Simulation summary

formula, symmetry, system, functional, result
WGe2, "I4/mmm, tetragonal", under 3 GPa, DFT-PBEsol, softest optical mode frequency at q = 0 (negative if unstable) 176.5 cm^-1
Sb4Ga3BN8, Pm, -, DFT-PBE, mean distance d_avg of the 4 nearest atoms from the Sb site 2.343 Å